{"compound": "amorphous SiO2 with 4.1 OH per nm²", "system": "WF6 adsorbed on a full inhibitor layer of acetic acid (bound by AcOH + OH* → C2H3O2* + H2O; 3.4 per nm²), less one molecule per cell,, 1.45 nm² cell", "method": "transition-state theory on optB88-vdW//r2SCAN+rVV10", "remark": "not checked against measurements; one patch of a glass that a learned potential made; the slab has a lower form; with estimated vibrations", "log10 of the rate constant of molecular desorption in s⁻¹ (250 °C)": 11.8, "log10 of the rate constant of molecular desorption in s⁻¹ (400 °C)": 12.6, "log10 of the rate constant of molecular desorption in s⁻¹ (550 °C)": 13.1}